KAgBr2 (P-3m1), (10-10) surface, 14.7 Å film by DFT-r2SCAN => surface energy per unit area 0.17 J m⁻²
NbVO₅ (#8), (010)-oriented surface, film thickness 5.6 Å by DFT-PBEsol => surface energy per unit area 0.56 J m⁻²
CoGa₂ (#123), (001)-oriented surface, film thickness 11.4 Å by PET-OMat-S (machine-learned potential) => surface energy per unit area 0.98 J m⁻²
ZrTi₄N₅ (#139), (110)-oriented surface, film thickness 4.3 Å by PET-MAD-S 1.6 (machine-learned potential) => surface energy per unit area 1.49 J m⁻²
beta-tin Si (I41/amd), (001) surface, 7.2 Å film by DFT-PBEsol => surface energy per unit area 1.20 J m⁻² [experiment: Si (Fd-3m): surface energy 1.23 J/m² ({111} implied)]
WNbSi₄ (#141), (001)-oriented surface, film thickness 16.0 Å by DFT-r2SCAN (remark: doubtful: it includes the strain energy of another functional's geometry) => surface energy per unit area 2.24 J m⁻²
CoCu (#10), (001)-oriented surface, film thickness 12.1 Å by DFT-PBE (remark: doubtful: it includes the strain energy of another functional's geometry) => surface energy per unit area 1.63 J m⁻²
Pd₄Se (#114), (001)-oriented surface, film thickness 11.3 Å by DFT-PBEsol => surface energy per unit area 1.45 J m⁻²
YSc5N6 (C2/m), (100) surface, 6.9 Å film by PET-MAD-S 1.6 (machine-learned potential) => surface energy per unit area 1.62 J m⁻²
PtNiGeSi (Pmc21), (010) surface, 5.9 Å film by MACE-MPA-0 (machine-learned potential) => surface energy per unit area 1.45 J m⁻²
TiNiSi₂ (#31), (100)-oriented surface, film thickness 5.7 Å by DFT-r2SCAN (remark: doubtful: it includes the strain energy of another functional's geometry) => surface energy per unit area 1.51 J m⁻²
pyrite-type PtP₂, (001)-oriented surface, film thickness 11.4 Å by DFT (LDA) (remark: doubtful: it includes the strain energy of another functional's geometry) => surface energy per unit area 1.89 J m⁻²